Formula & Symmetry & Functional & Remark & Result \\
\hline
UNiGa5 & P4/mmm & r²SCAN & not the ground state; doubtful & softest optical mode frequency at q = 0 (negative if unstable) 91.56 1/cm \\
triclinic Ag$_3$Cu$_3$P$_2$S$_8$ & P1 & PBEsol+D3 & doubtful: it includes the strain energy of another functional's geometry & formation enthalpy -0.33 eV atom⁻¹ \\